crystal; space group; functional; result
U-Pd-Ga compound U4PdGa12; Im-3m; DFT-r2SCAN; U-site μ_spin magnitude (incl. SOC) 2.17 μ_B
rubidium scandium uranium telluride (Rb3Sc2UTe6); C2/m; r2SCAN+rVV10; "U-site μ_spin magnitude (incl. SOC) 2.62 μ_B; spin contribution to the total magnetic moment with SOC 2.88 μB per formula unit"